DFT results

Y2Mg3UN6 [C2/m, #12] was studied in r2SCAN + spin-orbit coupling, where its valence-band spin splitting equals 0.00 meV, its spin-splitting coefficient α_VB equals 0.00 eV Å, its magnitude of the conduction-band spin splitting equals 0.00 meV and its SOC-induced spin-splitting parameter α (conduction band) equals 0.00 eV Å.
VRhPtZn [P4mm, #99] was studied in r²SCAN, where its L* equals 83, its redness (a*) equals 0.00, its colour coordinate b* equals 4 and its CIELAB chroma equals 4.
Within r²SCAN, Hf3Rh4Al [P4/mmm, #123] is found to have an electric field gradient V_zz at Rh of 3.49 ×10²¹ V/m², an asymmetry parameter η of the Rh EFG tensor of 0.30, an electric field gradient V_zz at Al of 0.09 ×10²¹ V/m², an asymmetry parameter η of the Al EFG tensor of 0.00, a modulus of the aluminum nuclear quadrupole coupling e²Qq/h of 0.311 MHz and a frequency of the uppermost Al NQR line of 0.093 MHz.
Within r2SCAN+rVV10, C7H5LaO7S [P-1, #2] is found to have an electron effective mass of 8.20 m_0.
TmZnGa [P63/mmc] was studied in r²SCAN, where its plasma frequency equals 4.11 eV, its v_F,rms equals 5.90 ×10⁵ m/s, its interconnect figure of merit ρλ equals 19.3 ×10⁻¹⁶ Ω m², its lowest Drude plasma frequency equals 2.68 eV, its largest intraband plasma frequency equals 4.67 eV and its resistivity × MFP along the best axis equals 16.0 ×10⁻¹⁶ Ω m².
C16H8O9Sn3 [P-1, #2] was studied in r2SCAN+rVV10, where its Sn 5s PDOS per atom integrated over occupied states equals 1.7, its tin 5s band centre (filled states only, valence band top at zero) equals -3.64 eV, its Sn 5p PDOS per atom integrated over occupied states equals 1.1, its tin 5p band centre (filled states only, valence band top at zero) equals -2.95 eV, its H 1s PDOS per atom integrated over occupied states equals 0.7 and its hydrogen 1s band centre (filled states only, valence band top at zero) equals -5.99 eV.
Ca3Pd7In2 [R-3m] was studied in r²SCAN, where its shortest Pd–Pd distance equals 2.69 Å, its shortest Pd–In distance equals 2.70 Å, its shortest Ca–Pd distance equals 3.17 Å and its shortest Ca–In distance equals 3.25 Å.
Within r2SCAN + spin-orbit coupling, CdPaTaO6 [P-31c, #163] is found to have a valence-band spin splitting of 0.00 meV, a spin-splitting coefficient α_VB of 0.00 eV Å, a magnitude of the conduction-band spin splitting of 0.00 meV and a SOC-induced spin-splitting parameter α (conduction band) of 0.00 eV Å.
Sc8CuTe3 [Pm] was studied in r²SCAN, where its Te 5p PDOS per atom integrated over occupied states equals 4.6 and its occupied Te 5p band centre relative to E_F equals -4.39 eV.
Ag7In4Ga [C2/m] was studied in r²SCAN, where its reflectivity at 450 nm equals 74 %, its reflectivity at 550 nm equals 74 %, its reflectivity at 633 nm equals 74 % and its reflectivity at 650 nm equals 74 %.
Within r²SCAN, TiFe2Co3 [Cmmm] is found to have a resistivity × MFP, worst axis of 21.3 ×10⁻¹⁶ Ω m² and a transport spin polarization P_t of 42 %.
Zr3PtAu2Al3 [P-62m, #189] was studied in r²SCAN, where its plasma frequency equals 2.48 eV, its v_F,rms equals 3.71 ×10⁵ m/s, its interconnect figure of merit ρλ equals 30.6 ×10⁻¹⁶ Ω m², its lowest Drude plasma frequency equals 2.04 eV, its largest intraband plasma frequency equals 3.17 eV and its resistivity × MFP along the best axis equals 19.4 ×10⁻¹⁶ Ω m².
Zn2Sn [Imm2, #44] was studied in r²SCAN, where its density of states at the Fermi energy equals 0.27 per eV per atom.
YCu2Sn2 [P21/m] was studied in r²SCAN, where its N(E_F) including spin-orbit coupling equals 0.29 per eV per atom.
Within r2SCAN+rVV10, BaAg2SiTe3S [Cm, #8] is found to have a shortest Si–S distance of 2.11 Å, a shortest Si–Te distance of 2.51 Å, a shortest Ag–S distance of 2.66 Å and a shortest Ba–S distance of 3.25 Å.
Within r2SCAN+rVV10, C14H18Cl2N2PdS2 [P2_1/c, #14] is found to have an effective electron mass in the b direction of 4.1 m_0.